Simulation summary

According to r2SCAN+SOC, neutral hydrogen at an interstitial site (H_i) in SrW4O12 (No. 229) (34-atom host supercell) (remark: doubtful: the cell's symmetry or starting geometry may have kept it from a lower structure) has a mean density of states in a window of roughly ±0.4 eV centred on EF of 0.206 states/eV per atom.

At the r2SCAN level, germanium at the silicon position (GeSi) in Sc2SiS (No. 63) (sublattice concentration 1/8) shows a mean density of states in a window of roughly ±0.4 eV centred on EF of 0.480 states/eV per atom.

At the r2SCAN level, germanium at the silicon position (GeSi) (next to 1 Mo, 5 Si and 4 W) in HfW2MoSi8 (No. 69) (sublattice concentration 1/16) shows a mean density of states in a window of roughly ±0.4 eV centred on EF of 0.271 states/eV per atom.

At the LDA level, copper at the manganese position (CuMn) in MnAu4Al2 (No. 139) (sublattice concentration 1/4) shows a mean density of states in a window of roughly ±0.4 eV centred on EF of 0.423 states/eV per atom, a near-EF spin polarization of -4.98 %, a total spin moment ms of the cell of 2.873 Bohr magnetons and a maximum spin magnetic moment on a single atom of 3.255 Bohr magnetons.

At the r2SCAN level, A15 Mo3Si shows a mean density of states in a window of roughly ±0.4 eV centred on EF of 0.468 states/eV per atom.

At the vdW-DF-cx level, Al substituting for Zn in Sc3Cu2Zn (P4/mmm) (1 in 4) shows a mean density of states in a window of roughly ±0.4 eV centred on EF of 0.820 states/eV per atom.

According to HSE06, sulfur at the selenium position (SSe) (next to 4 Cu) in ordered Cu2Te0.5Se2.5 (No. 59) (sublattice concentration 1/20) has a mean density of states in a window of roughly ±0.4 eV centred on EF of 0.464 states/eV per atom.

According to r2SCAN, cadmium at the copper position (CdCu) in PtCuZn3 (No. 15) (sublattice concentration 1/6) has a mean density of states in a window of roughly ±0.4 eV centred on EF of 0.268 states/eV per atom.